DFT results

HSE06 ΔSCF on r²SCAN+rVV10 geometries predicts that a C atom (in C2H6N; bonded to 3 H and N; one of 2 alike) of reacted Zr(NMe2)4 (split into C6H18FN3Zr (with F from the slab, with no bond to the surface) and C2H6N (on Si)) on β-Si3N4(0001) with 6.0 F and 6.0 NH per nm² (coverage 0.67 per nm²) (remark: not checked against measurements; other products may be lower) has a core-level C 1s binding-energy shift (relative to C bonded to 3 H and N in gaseous Zr(NMe2)4, a mean over 8 such atoms) of -0.07 eV.

HSE gives Sb_Ga in cubic GaP (net magnetization 0 μB (q = +2), 1 μB (q = +1)) a mass-weighted displacement ΔQ between the charge states (+2/+1) of 1.79 amu^½ Å and a largest displacement of an atom between the charge states (+2/+1) of 0.12 Å.

r²SCAN gives V_O near an interface of HfO2/SiO2/Si(110) (0.3 Å into amorphous SiO2 from interface 2, the first SiO2/HfO2 interface, site bonded to 1 Hf + 1 Si) (remark: one site in one model; includes a wider rearrangement of the stack; not converged with the cell's size; the same calculation in HSE06 missed its lab check) an effective correlation energy U (charge +1) of -1.61 eV.

RPBE//rev-vdW-DF2 predicts that Ru(CH3C(O)CHC(CH2)O)(acac)2 adsorbed on Al/Ru-terminated RuAl(110) (acac: acetylacetonate) (remark: the same calculation in rev-vdW-DF2 missed its lab check) has a formation energy (against Ru(s), CH4(g), H2O(g) and H2(g)) of 20.31 eV.